DFT results

r²SCAN, harmonic run on Ag3Rb2CsSb2 (R3m), element: Rb finished: r2SCAN rms vibrational amplitude of Rb per Cartesian direction at 298 K = 0.234 Å